DFT results

crystal	symmetry	case	functional	heat of formation [eV/atom]
SrTa<sub>2</sub>Cl<sub>12</sub>	No. 122	-	r2SCAN+rVV10	-1.87
Ag<sub>3</sub>SBr<sub>3</sub>Cl	No. 5	no spin	r2SCAN+rVV10	-0.38
BaPbTi<sub>2</sub>O<sub>6</sub>	No. 99	-	HSE	-2.79
ScH	No. 131	-	r²SCAN	-0.53
Zn<sub>3</sub>F<sub>7</sub>	No. 47	-	r2SCAN+rVV10	-2.28
Cs<sub>2</sub>Ca(SeO<sub>3</sub>)<sub>2</sub>	No. 166	-	r2SCAN+rVV10	-1.87
ordered TlI<sub>1.5</sub>Br<sub>0.5</sub>	No. 129	-	r2SCAN+rVV10	-0.55
Bi2AlSe4Br	C2/m	-	r2SCAN+D4	-0.68